- Si(100)-2×1 surface saturated with H–Si–Si–OH dimers, all oriented the same way within a row, surface O atom (bonded to Si, and to Zr of the adsorbate; level with the adsorbate-free surface's top heavy atom) beside reacted Zr(NMe2)4 (turned into C8H25N4Zr (with H from the slab, on O)), adsorbate coverage of 0.85 per nm²: r2SCAN on r2SCAN+rVV10 geometries (remark: other products may be lower) atoms-in-molecules (AIM) charge on O in the ground state -1.50 e, Bader charge of O with the core hole (hole charge included) -0.89 e
- hydroxylated (001) surface of monoclinic HfO₂ with 7.6 bridging OH groups per nm², surface O atom (bonded to H and 2 Hf, and to Sn of the adsorbate; 0.1 Å above the adsorbate-free surface's top heavy atom) beside the adsorbed product of the step O-H* + Sn(NMe2)4 → O-Sn(NMe2)3* + HNMe2, adsorbate coverage of 0.95 per nm²: r2SCAN on r2SCAN+rVV10 geometries (remark: the product may have lower forms) atoms-in-molecules (AIM) charge on O in the ground state -1.33 e, Bader charge of O with the core hole (hole charge included) -0.85 e
- adsorbate-free Ir (111) facet, O atom (bonded to 2 O, and to Ir of the surface) of intact adsorbed O3, adsorbate coverage of 0.98 per nm²: r2SCAN on r2SCAN+rVV10 geometries (remark: at best metastable, as a reacted form is lower) atoms-in-molecules (AIM) charge on O in the ground state -0.10 e, Bader charge of O with the core hole (hole charge included) -0.10 e, adsorbate Bader electron gain in the core-hole state (overstates charge transfer) 0.84
- c-In₂O₃, pair made of germanium incorporated on the indium sublattice and silicon incorporated on the indium sublattice, net charge +2, at the In lattice position having 6 O atoms 2.13 to 2.23 Å away: r2SCAN q_Bader(O) for one atom 2.8 Å from the defect center -1.27 e, q_Bader(In) for one atom 2.9 Å from the defect center 1.94 e, q_Bader(O) for one atom 3.3 Å from the defect center -1.49 e, q_Bader(O) for one atom 3.4 Å from the defect center -1.27 e, q_Bader(O) for one atom 3.5 Å from the defect center -1.30 e, q_Bader(In) for one atom 3.9 Å from the defect center 1.94 e